First-principles data

- a-InGaZnO4 at a low density of 5.24 g/cm³, O atom (bonded to 1 In, 1 Ga and 1 Zn; 3.27 Å from the defect) at an O vacancy (charge 0; the missing O was bonded to 1 In, 1 Ga and 1 Zn; nearest metals Ga at 1.5 Å, Zn at 1.7 Å, In at 2.3 Å, Zn at 3.0 Å and Zn at 3.2 Å): r2SCAN (remark: not checked against measurements; a learned potential made the glass; the structure isn't a minimum in HSE06; with the core hole its sign may differ) O 1s binding energy shift in the initial-state approximation, relative to the O mean in the pristine film -0.48 eV, change in the atom's initial-state O 1s binding energy on introducing the defect -0.06 eV